r²SCAN+rVV10 run on monoclinic (P21/c) Hf0.5Zr0.5O2 with C on 6.25% of the cation sites, stress-free, one quasi-random Hf15Zr15C2O64 cell (remark: not checked against measurements) finished: calculated electronic band gap (counting any defect levels) = 4.36 eV
HSE06 on r²SCAN+rVV10 geometries run on P21/c ZrO2 with 6.25% of the cations replaced by La, charge-balanced by O vacancies at 1.56% site concentration, coherent with the (001) plane of the polar phase at +2% biaxial strain, in its own most stable orientation, one SQS supercell (Zr30La2O63) (remark: not checked against measurements) finished: calculated electronic band gap (counting any defect levels) = 4.98 eV
HSE06 on r²SCAN+rVV10 geometries run on Ca-doped polar orthorhombic HfO2 (Pca2₁) with Ca on 3.12% of cation sites and charge-compensating vacancies on 1.56% of O sites, coherent with the (001) plane of the polar phase at -2% biaxial strain, in its own most stable orientation, one SQS supercell (Hf31CaO63) (remark: not checked against measurements) finished: calculated electronic band gap (counting any defect levels) = 5.26 eV
DD-PBE0 on r²SCAN+rVV10 geometries run on TiO2 (rutile phase, 8-f.u. supercell, 1 Ti replaced with Si), pseudomorphic (101) film on MoO2, P1 symmetry (remark: not checked against measurements) finished: calculated electronic band gap = 3.67 eV
r²SCAN run on NbOI2-type monolayer NbOI2, at -2% strain along the metal-oxygen chain axis with the other axis held, relaxed from a polar start (remark: not checked against measurements; it has no polar well) finished: calculated electronic band gap = 0.96 eV
HSE06 on r²SCAN+rVV10 geometries run on Si-doped t-Hf0.5Zr0.5O2 (P42/nmc, 12.5% Si on cation sites), σ = 0, single SQS configuration, Hf14Zr14Si4O64 (remark: not checked against measurements; the tetragonal cell is distorted, and is tetragonal only on average) finished: calculated electronic band gap (counting any defect levels) = 5.63 eV
PBEsol run on Pca2₁ Hf0.5Zr0.5O2 with 6.25% Ti on the cation sites, coherent with the (111) plane of the polar phase at -1% biaxial strain, in its own most stable orientation, one SQS supercell (Hf15Zr15Ti2O64) (remark: not checked against measurements) finished: calculated electronic band gap (counting any defect levels) = 3.05 eV
LDA run on Hf0.5Zr0.5O2:La,Ce (antipolar Pbca, La = 12.5% of cations, Ce = 6.25% of cations, compensating V_O = 3.12% of O sites), σ = 0, single SQS configuration, Hf13Zr13La4Ce2O62 (remark: not checked against measurements; the antipolar phase is strongly distorted) finished: calculated electronic band gap (counting any defect levels) = 1.89 eV